Q: What does RPBE + transition-state theory with r2SCAN vibrations give for AlPt in P2₁3, #198 (0.2 at.% excess Al) (remark: the same calculation in r2SCAN missed its lab check on diffusion in compounds; a lower path may exist)?
A: The activation energy for net-transport (not tracer) diffusion of Pt at 300 °C is 2.42 eV, the log10 of the mass-transport (non-tracer) diffusion coefficient of Pt in cm²/s at 100 °C is -34.9, the log10 of the mass-transport (non-tracer) diffusion coefficient of Pt in cm²/s at 300 °C is -23.5 and the log10 of the mass-transport (non-tracer) diffusion coefficient of Pt in cm²/s at 400 °C is -20.4.

Task: estimate the transition-state theory on r2SCAN+rVV10 result for H2 adsorbed on amorphous TiO₂ surface of 4.1 OH/nm² carrying the O-MoCl₄* product of the MoCl₅ step O-H* + MoCl₅ → O-MoCl₄* + HCl (1.46 nm² cell) (remark: not checked against measurements; one patch of a glass that a learned potential made).
Answer: activation energy for molecular desorption from the Arrhenius equation at 250 °C 0.02 eV, log₁₀ of the Arrhenius prefactor for desorption of the intact molecule, in s⁻¹, at 250 °C 13.2, log10 of the molecular desorption rate constant in s⁻¹ at 150 °C 12.9, log10 of the molecular desorption rate constant in s⁻¹ at 250 °C 13.0, log10 of the molecular desorption rate constant in s⁻¹ at 350 °C 13.0 and log10 of the molecular desorption rate constant in s⁻¹ at 450 °C 13.0

Task: estimate the RPBE result for the N-terminated rock-salt TaN(111) / hcp Ru(0001) junction (listed from the bottom up, matched at 3:4 surface cells, strained by up to 0.2%, each crystal's close-packed rows turned from the last one's by 30°) (remark: the same calculation in r2SCAN missed its lab check; an idealized interface).
Answer: work of adhesion between TaN (bottom) and Ru (top) 1.09 J m-2

Q: What does r2SCAN-D4//ωB97X-D3(BJ) give for the gas-phase DEA pathway of LaCl₃(PH₃) with LaCl₃⁻ as the ionic fragment and PH₃ as the neutral fragment (remark: not checked against measurements)?
A: The thermodynamic threshold (T = 0 K) is -0.85 eV.

Q: What does HSE06 ΔSCF on r2SCAN+rVV10 geometries give for a surface O atom (bonded to Si, and to Hf of the adsorbate; 0.3 Å below the adsorbate-free surface's top heavy atom) beside the adsorbed product of the step O-Hf(C5H5)(NMe2)2* + MeOH → O-Hf(C5H5)(NMe2)(OMe)* + HNMe2 (earlier: HfCp(NMe2)3 binds at O-H and loses NMe2 as HNMe2) on α-cristobalite SiO₂(101) with 4.9 Q³ silanols/nm² (coverage 0.61 per nm²) (remark: its lab check passed, but had no case like this; the product may have lower forms)?
A: The oxygen 1s ionisation energy referred to the adsorbate-free surface's vacuum level after calibration against a single measured line is 536.52 eV and the O 1s core-level shift with respect to the substrate line is -1.43 eV.

Q: What does PBEsol ΔSCF on r2SCAN geometries give for a W atom (bonded to 2 O at 2.04 to 2.21 Å, 1 N at 2.14 Å and 6 W at 2.69 to 3.25 Å; bonded to the added N; in the electrode's outer plane) at N on O's site (1.7 Å into the monoclinic HfO2(010) from the electrode's outer plane) in a stack of W(110)/m-HfO₂(010)/W(110) stack with 5.6 extra O atoms per nm² (remark: atoms' shifts narrowly missed their lab check; one small model of the interface)?
A: The W 4f7/2 core-electron binding energy (CEBE) from the Fermi level, with one-line calibration to experiment is 31.70 eV, the ΔBE of W 4f (reference: mean line inside the electrode, defect absent) is 0.56 eV, the W 4f binding energy shift due to initial-state effects, relative to the line averaged over the electrode interior before the defect is introduced is 0.69 eV and the ΔEB(W 4f), final-state component, with zero at the mean line inside the electrode of the defect-free stack is -0.13 eV.

Q: What does transition-state theory on r2SCAN+rVV10 give for the reaction [C4H7O]* + Mo(PhEt)2 → [C4H7O]Mo(PhEt)* + PhEt (Mo(PhEt)2 = bis(ethylbenzene)molybdenum) at a full inhibitor layer of butanal (bound by butanal → C4H7O* + ½ H2; 4.0 per nm²), less one molecule per cell, on clean (110) surface of tungsten (1.48 nm² cell, gas at 10 Pa) (remark: not checked against measurements; from a constrained structure, not a true saddle; the true top may be higher; with estimated vibrations)?
A: The base-10 logarithm of the per-site net rate in s⁻¹ at 150 °C, assuming no competing reactions is -5.5, the base-10 logarithm of the per-site net rate in s⁻¹ at 250 °C, assuming no competing reactions is -5.0 and the base-10 logarithm of the per-site net rate in s⁻¹ at 350 °C, assuming no competing reactions is -4.7.

Task: estimate the LAK on r2SCAN geometries result for a Zn atom (bonded to 6 O; to 5 O without the defect; 3.98 Å from the defect) at interstitial H (charge -1; as H on metal; nearest metals Zn at 1.7 Å, Zn at 1.8 Å, In at 2.2 Å, Zn at 2.5 Å and In at 3.2 Å) in a-InGaZnO₄ (remark: such values missed their lab check; a learned potential made the glass; usually not the lowest form at this charge).
Answer: nuclear quadrupole coupling constant C_Q of ⁶⁷Zn 9.6 MHz